Calculated properties

With LDA (VWN), we obtain for NbTa3N4 in #5 (remark: doubtful: it includes the strain energy of another functional's geometry) an energy relative to the composition-weighted average of NbN and TaN in their I41md forms of -2.330 meV per atom.